DFT results

Mg5Rh6Sn (C2/m, No. 12), neutral Rh vacancy defect (next to 6 Mg and 2 Sn), 36-atom host supercell, chemical potentials taken from the elemental phases
functional: PET-MAD-S 1.6 (machine-learned potential)
E_f: 1.20 eV

Fe3Co4 (I4/mmm, No. 139), neutral Co vacancy defect (14-fold site), 35-atom supercell, Fe-rich conditions
functional: DFT-r2SCAN
E_f: 1.65 eV

TiMo2SiC4 (P3m1, No. 156), neutral C vacancy defect (next to 1 Mo and 3 Ti), 32-atom host supercell, chemical potentials taken from the elemental phases
functional: DFT-r2SCAN
remark: doubtful: the cell, or its vacuum, may be too small for this result
E_f: 1.24 eV

CoPdSi (P4/nmm, No. 129), neutral Si vacancy defect, 24-atom host supercell, chemical potentials taken from the elemental phases
functional: DFT-PBEsol
E_f: 3.51 eV